crystal & symmetry & theory & result \\
\hline
Cs3Pa2O5F2 & I4/mmm & DFT (r2SCAN) & formation energy from the elements -3.26 eV atom⁻¹ \\
GdIn & No. 47 & DFT (r2SCAN) & elastic modulus c$_{44}$ 52.5 GPa; elastic modulus c$_{55}$ 49.6 GPa; elastic modulus c$_{66}$ 38.7 GPa \\
Ba$_2$CoNpO$_6$ & No. 225 & hybrid DFT (HSE06) & theoretical minimum vertical gap between the valence and conduction bands 3.33 eV \\
VMoB$_3$ & No. 63 & DFT (r2SCAN) & shear modulus μ 228 GPa; Young's modulus (Y) 548 GPa; Poisson coefficient 0.20; density ρ 6.76 g cm⁻³; bulk modulus 307 GPa; universal anisotropic index 0.06 \\
copper(II) hexafluoroantimonate & No. 2 & r²SCAN+U+rVV10 & formation energy from the elements -2.36 eV atom⁻¹ \\
SrRh$_2$SnP & No. 129 & DFT (r2SCAN) & minimum Rh–P interatomic distance 2.31 Å; minimum Rh–Sn interatomic distance 2.73 Å; minimum Sr–Rh interatomic distance 3.21 Å \\
SbOF$_3$ & No. 2 & r²SCAN+rVV10 & elastic modulus c$_{44}$ 7.7 GPa; elastic modulus c$_{55}$ 19.4 GPa; elastic modulus c$_{66}$ 10.1 GPa; elastic modulus c$_{14}$ 0.2 GPa; elastic modulus c$_{15}$ -5.8 GPa; elastic modulus c$_{16}$ -2.7 GPa \\
RbK2InSb2 (rubidium potassium indium antimonide) & Ibam & r²SCAN+rVV10 & principal EFG component V$_{zz}$ at the Rb site -6.68 ×10²¹ V/m²; asymmetry parameter of the electric field gradient at Rb 0.25; abs(C$_Q$) for Rb 21.6 MHz; max. NQR freq. (Rb) 10.9 MHz; principal EFG component V$_{zz}$ at the K site -2.34 ×10²¹ V/m²; asymmetry parameter of the electric field gradient at K 0.40 \\
LiIn2S3Br & R-3m & r²SCAN shifted to the HSE06 gap & refractive index in the long-wavelength limit 2.29; high-frequency dielectric constant 5.24; optical constant n at 589 nm 2.40; long-wavelength refractive-index anisotropy 0.033; Δn at 589 nm 0.038; energy at which direct absorption first reaches 1 per micrometre 3.48 eV \\
CsPdNpTe3 & P21/m & r²SCAN+rVV10 & D(E$_F$) with spin-orbit interaction 0.29 per eV per atom \\
RbSrInO$_3$ & No. 63 & r²SCAN shifted to the HSE06 gap & a-axis refractive index at 589 nm 1.82; refractive index along the b axis at 589 nm 1.84; n (E ∥ c, λ = 589 nm) 1.83 \\
Y$_{12}$ZrIn$_3$ & No. 123 & DFT (r2SCAN) & density of states at the Fermi level 0.82 per eV per atom \\
Sr$_3$Au$_6$Ge$_2$Si & No. 164 & DFT (r2SCAN) & imaginary part of the interband dielectric function at 0.5 eV 14; imaginary part of the interband dielectric function at 0.75 eV 12; imaginary part of the interband dielectric function at 1 eV 14; imaginary part of the interband dielectric function at 1.25 eV 14; imaginary part of the interband dielectric function at 1.5 eV 16; imaginary part of the interband dielectric function at 2 eV 18 \\
Sc$_3$Rh & No. 62 & DFT (r2SCAN) & principal EFG component V$_{zz}$ at the Rh site 9.16 ×10²¹ V/m²; asymmetry parameter of the electric field gradient at Rh 0.74 \\
Sr$_8$Bi$_4$H$_2$O & No. 139 & hybrid DFT (HSE06) & theoretical band-gap energy 1.50 eV \\
Ca2RuInN (calcium ruthenium indium nitride) & P4/mmm & DFT (r2SCAN) & minimum Ru–N interatomic distance 1.91 Å; minimum Ca–N interatomic distance 2.53 Å; minimum Ca–In interatomic distance 3.17 Å \\